Computed values

| Compound | Space group | System | Theory | Remark | Top optical phonon [cm⁻¹] |
|---|---|---|---|---|---|
| HgSn4S5 | R-3m | - | r2SCAN | doubtful: differences from other cells or methods may come from unequal k-meshes, smearings or other settings; without LO-TO splitting | 224 |
| Pb3Sn3SeS5 | Cm | +1.5% biaxial strain in the (100) plane, other dimensions held | PBEsol | without LO-TO splitting | 222 |
| Al₃TlP₄ | P3m1, trigonal | - | PBEsol | without LO-TO splitting | 447 |
| CeAg₂CsCl₆ | R3, rhombohedral | - | MACE-MPA-0 (machine-learned potential) | without LO-TO splitting | 223 |
| CaRh2TlSi | I4mm | at 5 GPa | HSE06 | without LO-TO splitting | 399 |
| PtCaSiGe₂ | I4mm, tetragonal | under biaxial strain of -1.2% in the (110) plane | HSE06 | without LO-TO splitting | 380 |
| ZnAt₂ | P4₂/nmc, tetragonal | - | PET-MAD-S 1.6+D3(BJ) (machine-learned potential) | without LO-TO splitting | 228 |
| Co₄Ca₂B₄ON | Cmmm, orthorhombic | under uniaxial strain of +2.4% in the [100] direction, other dimensions fixed | CHGNet 0.3.0 (machine-learned potential) | without LO-TO splitting | 1051 |